First-principles data

Q: What does r2SCAN with HSE06 band edges give for Si<sub>N</sub> in Sc<sub>2</sub>(CN<sub>2</sub>)<sub>3</sub> (space group R-3c) (remark: further charges may be stable)?
A: The emission width at 300 K (hole capture at charge -1) is 0.57 eV.

Task: estimate the r2SCAN with HSE06 band edges result for Ti<sub>Nb</sub> in Mg<sub>3</sub>Nb<sub>2</sub>O<sub>8</sub> (space group Cmce).
Answer: emission width at 300 K (electron capture at charge 0) 0.69 eV